Calculated properties

Calculations on a neutral Hf vacancy (site 1 of 2) in Hf3Ni4As4 (Fmm2) (33-atom cell) with PBEsol+SOC (remark: doubtful) yield a net spin magnetisation per cell of 0.210 μB and a highest spin moment of any atom of 0.025 μB.